Simulation summary

| Formula | System | Functional | Remark | C-H distance in the transition state (breaking bond) [Å] | Magnitude of the transition state's imaginary frequency (rigid slab) [cm-1] | Net Bader charge on the adsorbate in the transition state [e] | Zero-point correction to the forward barrier [eV] |
|---|---|---|---|---|---|---|---|
| formation of a CH$_{3}$C(CH$_{2}$)(CH$_{3}$)N ligand from surface-bound Mo((CH$_{3}$)$_{3}$CN)2(N(CH$_{3}$)$_{2}$)2 with loss of H*, giving Mo(CH$_{3}$C(CH$_{2}$)(CH$_{3}$)N)((CH$_{3}$)$_{3}$CN)(N(CH$_{3}$)$_{2}$)2* on Mo(321) with a 5.4 Si/nm² precoverage | 1.67 nm² of surface per periodic cell | rev-vdW-DF2 | - | 1.55 | 993 | -1.04 | -0.21 |
| reaction Cu(hfac)(cod)* → Cu(CF3C(O)CC(CF3)O)(cod)* + H* on Al-terminated θ-CuAl2(001) precovered with 3.8 CH3 per nm² | 1.83 nm² cell, cod: 1,5-cyclooctadiene, hfac: hexafluoroacetylacetonate | rev-vdW-DF2 | the surface itself rearranges; the search may have missed a lower arrangement of the layer | 1.77 | 1021 | -3.57 | -0.24 |